We ran PET-MAD-S 1.6 (machine-learned potential) on orthorhombic ordered Cs0.5Rb0.5LiHgTe2 (space group Cmm2) and found that its shear modulus (Hill average) is 7.18 GPa, its Young's modulus (Hill average) is 18.50 GPa, its highest zone-centre vibration of the computed cell is 300.8 cm⁻¹, its Poisson's ratio (Hill average) is 0.289, its longitudinal speed of sound in a polycrystal is 2.142 km/s and its transverse speed of sound in a polycrystal is 1.167 km/s.
We ran HSE06 hybrid DFT on BaIn4GeSi2 (space group P4/mmm) (on the lattice of BaMg4GeSi2) and found that its calculated band gap is 0.00 eV.